| Compound | System | Theory | Largest chlorine–molybdenum–nitrogen bond angle [degrees] |
|---|---|---|---|
| gaseous MoCl5(hmds) | name: (bis(trimethylsilyl)amido)pentachloromolybdenum | ωB97X-D3(BJ) | 149 |